DFT results

When Ba1 Hf1 O2 (space group R3m, #160) is calculated with GGA-PBEsol, the electronic density of states near the Fermi level (within about 0.2 eV) is 0.208 states/eV per atom and the average vF is 1.912 10⁵ m/s. When Cr1 Si4 W1 (space group C2/m, #12) is calculated with GGA-PBEsol, the electronic density of states near the Fermi level (within about 0.2 eV) is 0.127 states/eV per atom, the G_VRH is 187.7 GPa, the Hill-averaged Young's modulus is 438.0 GPa, the Poisson's ratio νH in the Hill approximation is 0.167, the polycrystalline longitudinal elastic wave velocity vl is 7.819 km s⁻¹ and the transverse elastic wave velocity in the polycrystal is 4.945 km s⁻¹. We ran r2SCAN meta-GGA on a (100) slab of Mo1 Ni3 (space group Pmmn, #59) (8.5 Å slab) and found that its electronic density of states near the Fermi level (within about 0.2 eV) is 0.877 states/eV per atom. When a (100) slab of As1 Cr1 P1 (space group C2/m, #12) (10.9 Å slab) is calculated with GGA-PBEsol (remark: doubtful), the electronic density of states near the Fermi level (within about 0.2 eV) is 0.549 states/eV per atom. We ran GGA-PBEsol on a (0001) slab of Bi2 Sn3 (space group P-3m1, #164) (21.0 Å slab) (remark: doubtful: the k-mesh, or the interpolation on it, may be too coarse) and found that its electronic density of states near the Fermi level (within about 0.2 eV) is 0.491 states/eV per atom. We ran revPBE on the (111) surface of Mo (space group Im-3m) (4.5 Å film) (remark: doubtful) and found that its electronic density of states near the Fermi level (within about 0.2 eV) is 0.648 states/eV per atom. When a (010) slab of Si4 Ti1 Zr1 (space group Amm2, #38) (3.6 Å slab) is calculated with GGA-PBE, the electronic density of states near the Fermi level (within about 0.2 eV) is 0.949 states/eV per atom. We ran GGA-PBE on a sheet of Pt3Te2 (space group I4/mmm) (4 layers) (remark: doubtful) and found that its electronic density of states near the Fermi level (within about 0.2 eV) is 0.435 states/eV per atom. When a (100)-oriented slab of Nb1 O4 Ti1 (~13 Å slab cut parallel to the {110} planes of the tetragonal parent structure) is calculated with GGA-PBEsol, the electronic density of states near the Fermi level (within about 0.2 eV) is 0.471 states/eV per atom. We ran GGA-PBEsol on the (110) surface of Mn2AuAl (space group Pmmm) (4.5 Å film) and found that its electronic density of states near the Fermi level (within about 0.2 eV) is 0.959 states/eV per atom, its spin polarization around the Fermi energy is -52.26 % and its max. atomic spin moment ms is 3.482 Bohr magnetons. When a (111) slab of Ga3 Ti1 (space group Pm-3m, #221) (6.8 Å slab) is calculated with WC, the electronic density of states near the Fermi level (within about 0.2 eV) is 0.562 states/eV per atom. When a (10-10) slab of Co1 Ga1 Hf1 (space group P-62m, #189) (17.9 Å slab) is calculated with DFT-LDA, the electronic density of states near the Fermi level (within about 0.2 eV) is 0.744 states/eV per atom. When a (100) slab of As2 Au1 Co1 S2 (space group P21, #4) (17.6 Å slab) is calculated with GGA-PBE, the electronic density of states near the Fermi level (within about 0.2 eV) is 0.522 states/eV per atom. We ran PW91 on rock-salt indium(III) arsenide (space group Fm-3m, #225) and found that its electronic density of states near the Fermi level (within about 0.2 eV) is 0.629 states/eV per atom and its average vF is 7.807 10⁵ m/s. When a (110) slab of Al1 Lu1 Mg1 Y1 (space group F-43m, #216) (7.6 Å slab) is calculated with GGA-PBEsol, the electronic density of states near the Fermi level (within about 0.2 eV) is 0.732 states/eV per atom. When a (110) slab of rock-salt zirconium mononitride (space group Fm-3m, #225) (8.1 Å slab) is calculated with AM05, the electronic density of states near the Fermi level (within about 0.2 eV) is 0.475 states/eV per atom. We ran GGA-PBEsol on fluorite-type cobalt disilicide and found that its electronic density of states near the Fermi level (within about 0.2 eV) is 0.336 states/eV per atom and its average vF is 7.626 10⁵ m/s. When the (010) surface of HfTiSi2 (space group P21/m) (7.4 Å film) is calculated with GGA-PBEsol, the electronic density of states near the Fermi level (within about 0.2 eV) is 0.600 states/eV per atom. We ran GGA-PBEsol on As1 Ge1 Mg1 P1 (space group R3m, #160) and found that its electronic density of states near the Fermi level (within about 0.2 eV) is 0.354 states/eV per atom and its average vF is 3.324 10⁵ m/s. When a (100) slab of marcasite-type nickel diantimonide (13.1 Å slab) is calculated with DFT-LDA, the electronic density of states near the Fermi level (within about 0.2 eV) is 0.418 states/eV per atom. When a (110) slab of Li1 Ni2 Sn1 (space group Fm-3m, #225) (10.6 Å slab) is calculated with GGA-PBE, the electronic density of states near the Fermi level (within about 0.2 eV) is 0.666 states/eV per atom. When a (001) slab of Hf1 N3 Zr2 (space group Immm, #71) (4.8 Å slab) is calculated with vdW-DF-cx, the electronic density of states near the Fermi level (within about 0.2 eV) is 0.623 states/eV per atom. When an isolated sheet of hafnium(IV) telluride (space group P-3m1, #164) (number of layers: 4) is calculated with DFT-LDA, the electronic density of states near the Fermi level (within about 0.2 eV) is 0.301 states/eV per atom. When the (11-20) surface of WC-type MoN (space group P-6m2) (5.7 Å film) is calculated with PW91, the electronic density of states near the Fermi level (within about 0.2 eV) is 0.472 states/eV per atom. When Ga2 P1 Sb1 (space group P3m1, #156) is calculated with GGA-PBE, the electronic density of states near the Fermi level (within about 0.2 eV) is 0.043 states/eV per atom. When Fe5 Ni4 Pt1 (space group Pmmm, #47) is calculated with AM05, the electronic density of states near the Fermi level (within about 0.2 eV) is 0.650 states/eV per atom, the spin polarization around the Fermi energy is -44.78 % and the max. atomic spin moment ms is 2.708 Bohr magnetons. When a (11-20)-oriented slab of Hf1 Zr1 (ca. 10 Å thick) is calculated with GGA-PBE (remark: doubtful), the electronic density of states near the Fermi level (within about 0.2 eV) is 0.890 states/eV per atom. When a (111) slab of Cu3Au-type PtNi3 (10.6 Å slab) is calculated with r2SCAN meta-GGA (remark: doubtful), the electronic density of states near the Fermi level (within about 0.2 eV) is 0.921 states/eV per atom. We ran GGA-PBE on the (001) surface of Ti3GaAl2 (space group P2/m) (13.9 Å film) and found that its electronic density of states near the Fermi level (within about 0.2 eV) is 1.095 states/eV per atom. We ran r2SCAN meta-GGA on a (111) slab of Ga3 Lu1 (space group Pm-3m, #221) (9.6 Å slab) (remark: doubtful) and found that its electronic density of states near the Fermi level (within about 0.2 eV) is 0.382 states/eV per atom. We ran PW91 on a (110) slab of Ga2 Nb1 Sc1 (space group P4/mmm, #123) (8.2 Å slab) and found that its electronic density of states near the Fermi level (within about 0.2 eV) is 0.755 states/eV per atom. When hcp copper (space group P63/mmc, #194) is calculated with r2SCAN meta-GGA, the electronic density of states near the Fermi level (within about 0.2 eV) is 0.318 states/eV per atom and the average vF is 10.01 10⁵ m/s.